In2LiSbO6 (R3, rhombohedral)
functional: r²SCAN
net magnetization: 0.00 μ_B/atom

Ca3Al4B12 (I4/mmm)
functional: r²SCAN
net magnetization: 0.00 μ_B/atom

FeMn2O6 (P2, monoclinic)
functional: r2SCAN+U
remark: the magnetic order is undecided
net magnetization: 0.11 μ_B/atom

TlMgC2O6 (R-3, rhombohedral)
functional: r²SCAN
net magnetization: 0.00 μ_B/atom

PdAsSe (P2_13, cubic)
functional: GGA-PBE
net magnetization: 0.00 μ_B/atom

Co4PrB3 (P4/nbm, tetragonal)
functional: GGA-PBE
remark: 4f moments left out
net magnetization: 0.00 μ_B/atom

Fe2CuLi7O10 (P-1, triclinic)
functional: r2SCAN+U
remark: the magnetic order is undecided
net magnetization: 0.10 μ_B/atom

Ti2PbSrO6 (R3, rhombohedral)
functional: r²SCAN
net magnetization: 0.00 μ_B/atom

NaBiTi2O6 (I4mm)
functional: r2SCAN+rVV10
net magnetization: 0.00 μ_B/atom

BNO4 (P3_121, trigonal)
functional: HSE
net magnetization: 0.00 μ_B/atom

Mn2YLiS4 (P2/m, monoclinic)
functional: r²SCAN
net magnetization: 0.00 μ_B/atom

Hf2LiAsS3 (P-1, triclinic)
functional: r²SCAN
net magnetization: 0.00 μ_B/atom

Li6Tc4O17 (R-3)
functional: r²SCAN
net magnetization: 0.00 μ_B/atom

KNa2VO4 (Ama2)
functional: r²SCAN
net magnetization: 0.00 μ_B/atom

Pt5Ta4Si3 (Pm, monoclinic)
functional: GGA-PBE
net magnetization: 0.00 μ_B/atom

Mn2CoNaO6 (Cm, monoclinic)
functional: r2SCAN+U
net magnetization: 0.60 μ_B/atom

RuLu (Pm-3m, cubic)
functional: r²SCAN
net magnetization: 0.00 μ_B/atom

Al4Mo2Er (I4/mmm, tetragonal)
functional: r²SCAN
remark: 4f moments left out
net magnetization: 0.00 μ_B/atom

Sn2Rh (Cmce, orthorhombic)
functional: r²SCAN
net magnetization: 0.00 μ_B/atom

Ni5Pd3 (P4/mmm)
functional: r²SCAN
net magnetization: 0.64 μ_B/atom

dipraseodymium trioxide (Pr2O3) (R-3c, rhombohedral)
functional: HSE
remark: 4f moments left out
net magnetization: 0.00 μ_B/atom

BiNi2Hf2 (P4/mbm, tetragonal)
functional: r²SCAN
net magnetization: 0.00 μ_B/atom

Co2RbO3 (Cc, monoclinic)
functional: r2SCAN+U
net magnetization: 0.17 μ_B/atom

Cu2Ni3La (P6/mmm, hexagonal)
functional: r²SCAN
net magnetization: 0.00 μ_B/atom

CsNiCrBr6 (F-43m)
functional: r2SCAN+U
net magnetization: 0.56 μ_B/atom

TcK2OCl4 (P4/mmm, tetragonal)
functional: r2SCAN+rVV10
net magnetization: 0.00 μ_B/atom

AlLiCs2F6 (R-3m, rhombohedral)
functional: GGA-PBEsol
net magnetization: 0.00 μ_B/atom

IrBi4I3 (C2/m, monoclinic)
functional: r2SCAN+rVV10
net magnetization: 0.00 μ_B/atom

PdTiTeO6 (P312)
functional: r²SCAN
net magnetization: 0.00 μ_B/atom

Li3Cr4F12 (R-3)
functional: r2SCAN+U
net magnetization: 0.79 μ_B/atom

RbBeSiF7 (P3m1)
functional: r2SCAN0
net magnetization: 0.00 μ_B/atom

Sn3PtRh2Zr3 (Imm2, orthorhombic)
functional: r²SCAN
net magnetization: 0.00 μ_B/atom